DFT-PBE gives the (11-20) surface of CsBiF6 [R-3] (4.0 Å film) an EA of 6.14 eV.